Simulation summary

We ran DFT-PBEsol on niobium replacing carbon in 4H-silicon carbide (4H phase, Nb displaced from the quasi-cubic C site on relaxation, +2 charge state with 1 unpaired spin) (remark: from a small supercell, whose images affect the defect strongly) and found that its interatomic distance between Nb and the 4th nearest of the silicon atoms neighboring it or its starting position is 2.67 Å and its k_stretch(Nb–Si) for the 4th closest Si to Nb among those adjacent to it or to its initial site is 4.6 eV/Å².
When a substitutional niobium impurity in diamond cubic silicon (q = +1, with off-site relaxation of the niobium atom) is calculated with DFT (r2SCAN), the distance r(Nb–Si) to the 3 nearest Si atoms adjacent to Nb or to its site before relaxation is 2.46 Å, the Nb–Si stretching force constant for the 3 nearest Si atoms among the neighbors of Nb and of its initial site is 10.0 eV/Å², the interatomic distance between Nb and the 4th nearest of the silicon atoms neighboring it or its starting position is 2.78 Å, the k_stretch(Nb–Si) for the 4th closest Si to Nb among those adjacent to it or to its initial site is 2.8 eV/Å², the Nb–Si distance (5th to 7th nearest Si among the neighbors of Nb and of its initial site) is 3.12 Å and the Nb–Si bond-stretching force constant (5th to 7th closest Si atoms among the neighbours of Nb and of its original site) is 0.5 eV/Å².
We ran DFT (r2SCAN) on Nb on Ge's site in zinc-blende GeSi [F-43m] (ordered model, charge +1, Nb relaxed off the site) and found that its distance r(Nb–Si) to the 3 nearest Si atoms adjacent to Nb or to its site before relaxation is 2.46 Å, its Nb–Si stretching force constant for the 3 nearest Si atoms among the neighbors of Nb and of its initial site is 9.9 eV/Å², its interatomic distance between Nb and the 4th nearest of the silicon atoms neighboring it or its starting position is 2.77 Å and its k_stretch(Nb–Si) for the 4th closest Si to Nb among those adjacent to it or to its initial site is 2.9 eV/Å².